formula	symmetry	system	method	remark	result
NSeTi₃	Cmcm, #63	S_Se, substituted fraction x = 1/6	PBEsol	-	electronic density of states near the Fermi level (within about 0.4 eV) 0.621 states/eV per atom
Ga₁₁Ti₅	P4mm, #99	Cd_Ga (site 7 of 7), 4.55% Cd substitution	r2SCAN+SOC	-	electronic density of states near the Fermi level (within about 0.4 eV) 0.377 states/eV per atom
Al₂La₅Sn	I4/mcm, #140	Va_La⁰ (14-fold site), 32-atom supercell	PBEsol	-	electronic density of states near the Fermi level (within about 0.4 eV) 1.168 states/eV per atom
skutterudite P₃Rh	-	Fe_Rh, substituted fraction x = 1/8	OFR2	-	electronic density of states near the Fermi level (within about 0.4 eV) 0.149 states/eV per atom
MgCoZn11	P-1	-	rev-vdW-DF2	-	electronic density of states near the Fermi level (within about 0.4 eV) 0.344 states/eV per atom
PPt₃Sr	C2/m, #12	K_Sr, substituted fraction x = 1/6	HSE12s	doubtful: the cells may differ in a second way, such as a distortion that only some of them made, so their differences needn't come from the stated change	electronic density of states near the Fermi level (within about 0.4 eV) 0.208 states/eV per atom
Bi₂Cu₂LaO₄S₂	I4/mmm, #139	Va_S⁰, 33-atom supercell	r2SCAN+D3(BJ)	-	electronic density of states near the Fermi level (within about 0.4 eV) 0.245 states/eV per atom
L12 TiPd3	Pm-3m	Cd substituting for Pd, 1 in 24	PBEsol+SOC	-	electronic density of states near the Fermi level (within about 0.4 eV) 1.123 states/eV per atom
Pd₃PrS₄	Pm3̄n, #223	-	r2SCAN	-	electronic density of states near the Fermi level (within about 0.4 eV) 0.686 states/eV per atom; near-EF spin polarization 64.43 %; largest single-site spin moment (m_max) 2.005 μB
ordered CuIn₁.₅Ga₀.₅	P4̄m2, #115	In_Ga⁰, 24-atom supercell	HISS	-	electronic density of states near the Fermi level (within about 0.4 eV) 0.252 states/eV per atom
GaMg	Cmcm, #63	Pb_Mg, substituted fraction x = 1/12	PBEsol	-	electronic density of states near the Fermi level (within about 0.4 eV) 0.326 states/eV per atom
AlCa₂Ga₄Zn₃	P4̄m2, #115	-	r2SCAN	doubtful	electronic density of states near the Fermi level (within about 0.4 eV) 0.275 states/eV per atom
Bi₃Sb₅Sc₁₀Te₂	Amm2, #38	-	optPBE-vdW	-	electronic density of states near the Fermi level (within about 0.4 eV) 0.358 states/eV per atom
BiCa₂HfO₆	C2/m, #12	-	r2SCAN	doubtful: the average over energy may be far from the value at the Fermi level itself, and can even change the other way	electronic density of states near the Fermi level (within about 0.4 eV) 0.213 states/eV per atom
SrMg2Sn2	P4/nmm	neutral Sr interstitial, 30-atom cell	PBEsol	-	electronic density of states near the Fermi level (within about 0.4 eV) 0.234 states/eV per atom
La2Cr2C3	C2/m	-	HISS	-	electronic density of states near the Fermi level (within about 0.4 eV) 0.413 states/eV per atom
Ir₇Rh₃	P1̄, #2	Fe_Rh (next to 12 Ir), substituted fraction x = 1/9	PBEsol	-	electronic density of states near the Fermi level (within about 0.4 eV) 1.067 states/eV per atom; near-EF spin polarization 2.64 %; total spin magnetic moment of the cell 1.785 μB; largest single-site spin moment (m_max) 2.136 μB
CuMg₄Ni	P4/mcc, #124	-	r2SCAN+rVV10	-	electronic density of states near the Fermi level (within about 0.4 eV) 0.376 states/eV per atom
BaPtCu	P-6m2	Ga substituting for Pt, 1 in 8	HSE06	-	electronic density of states near the Fermi level (within about 0.4 eV) 0.317 states/eV per atom
Sb₄Te₇Y	P3̄m1, #164	Pb_Sb (3-fold site), substituted fraction x = 1/12	HSE06+D3(BJ)	-	electronic density of states near the Fermi level (within about 0.4 eV) 0.331 states/eV per atom
Au₂Ge₂La	P4/nmm, #129	Va_La⁰, 40-atom supercell	HISS	-	electronic density of states near the Fermi level (within about 0.4 eV) 0.312 states/eV per atom
AlSn₃Zr₅	P6₃/mcm, #193	Va_Sn⁰, 36-atom supercell	PBEsol	-	electronic density of states near the Fermi level (within about 0.4 eV) 0.750 states/eV per atom
NbS₃Se₃W₂	P3m1, #156	Va_Se⁰ (site 1 of 3), 36-atom supercell	r2SCAN+rVV10	-	electronic density of states near the Fermi level (within about 0.4 eV) 0.144 states/eV per atom
Fe3Ni5	Cmmm	-	HSE06	-	electronic density of states near the Fermi level (within about 0.4 eV) 0.269 states/eV per atom; near-EF spin polarization -15.24 %; largest single-site spin moment (m_max) 3.467 μB
TaRuPd2	P4/mmm	-	optPBE-vdW	-	electronic density of states near the Fermi level (within about 0.4 eV) 0.652 states/eV per atom
S₃SrY₂	P3̄m1, #164	Se_S (next to 6 Y), substituted fraction x = 1/12	LDA	-	electronic density of states near the Fermi level (within about 0.4 eV) 0.333 states/eV per atom
AgBPt₂	P2₁/m, #11	Zn_Ag, substituted fraction x = 1/8	PBEsol	-	electronic density of states near the Fermi level (within about 0.4 eV) 0.257 states/eV per atom
IrMo₃	Pm3̄n, #223	La_Mo, substituted fraction x = 1/24	r2SCAN	-	electronic density of states near the Fermi level (within about 0.4 eV) 1.067 states/eV per atom
Zr2Se	P63/mmc	Cl substituting for Se, 1 in 8	r2SCAN	-	electronic density of states near the Fermi level (within about 0.4 eV) 0.654 states/eV per atom
Al₄NiPt	P4/mmm, #123	-	HSE06	-	electronic density of states near the Fermi level (within about 0.4 eV) 0.333 states/eV per atom
BaInP	Pnma, #62	Sb_P, substituted fraction x = 1/8	r2SCAN+D3(BJ)+SOC	-	electronic density of states near the Fermi level (within about 0.4 eV) 0.173 states/eV per atom
Au₃In₃S₃SeTe₂	Cm, #8	-	HSE06	doubtful: this method may have relaxed the cell to another structure than the given one	electronic density of states near the Fermi level (within about 0.4 eV) 0.175 states/eV per atom; AuInSTe–AuInSSe mixing energy (R3m endmembers as reference) -0.980 meV per atom